Simulation summary

GaAl2PSb2 (space group P1), neutral Al vacancy (site 4 of 4), 24-atom cell by r2SCAN -> average outward relaxation of the first-neighbor shell around the defect -0.120 Å, largest atomic shift in the host crystal 0.250 Å
Mg2TaPd9 (space group P4/mmm), neutral Pd vacancy (site 3 of 4), 24-atom cell by r2SCAN -> average outward relaxation of the first-neighbor shell around the defect -0.015 Å, largest atomic shift in the host crystal 0.029 Å